DFT results

RhRu<sub>5</sub> (Cmmm) by HSE06 → V/N 13.3 Å^3/atom
Al<sub>2</sub>AsBN<sub>2</sub> (P3m1) by PBEsol (remark: without LO-TO splitting) → highest Γ-point phonon frequency 929 cm⁻¹